Computed values

| formula | symmetry | case | method | remark | result |
|---|---|---|---|---|---|
| ScMo5 | C2/m, monoclinic | at 3 gigapascals | r2SCAN | - | distance from scandium to the furthest atom in its first coordination sphere 3.167 Å; change in cell volume -1.393 % |
| MgHfPtZn | F-43m | at 10 GPa | r2SCAN | without LO-TO splitting | maximum zone-center phonon frequency (no LO-TO splitting) 301 cm^-1 |
| La4S2TeSeH4 | C2/m | +0.8% biaxial strain in the (001) plane | TPSSh | - | calculated smallest direct gap 2.693 eV |
| BaGeO | R-3m, rhombohedral | - | PBEsol | - | c33 23.93 GPa; c44 6.57 GPa; polycrystalline Poisson's ratio ν (Hill average) 0.293; polycrystalline longitudinal sound velocity 2.954 km/s; S-wave velocity of the polycrystalline material 1.597 km/s; Debye temperature from elastic constants 182.8 K |
| NaHgSbO4 | I-4, tetragonal | - | HSE06 | doubtful: it relaxed to a cell whose proportions differ from the given one's by over 8% | electron effective mass 0.42 m_e |
| Hf2InGa | Amm2, orthorhombic | - | HISS | - | N(E) within ~0.2 eV of EF 0.432 states/eV per atom; Fermi-surface average of vF 7.142 10⁵ m/s |
| CdZn4Se4Te | Imm2, orthorhombic | at 1.5 gigapascals | HSE06 | - | calculated electronic band gap 1.65 eV |
| CuAgCoBr4 | I-4, tetragonal | - | PBE0 | - | net magnetic moment μ 0.43 μB per atom |